Computed values

HSE03 run on (110) Rh8Ni surface (space group I4/mmm), film thickness 22.5 Å finished: theoretical band gap = 0.00 eV
PET-OMat-S (machine-learned potential) run on stannite Cu2HgSnSe4 (space group I-42m), vanadium replacing Sn, 1 of 5 replaced finished: substitution energy = -0.15 eV
DFT (r2SCAN) run on Ga4AlP3As2 (space group R3m), In_Ga center (site 1 of 4), 1 of 16 replaced finished: theoretical widest gap near the Fermi level = 1.510 eV, theoretical gap between filled and empty levels = 1.510 eV
HSE12 run on (101) FeBi2 surface (space group I4/mcm), film thickness 4.4 Å (remark: doubtful: it includes the strain energy of another functional's geometry) finished: surface energy = 0.45 J/m2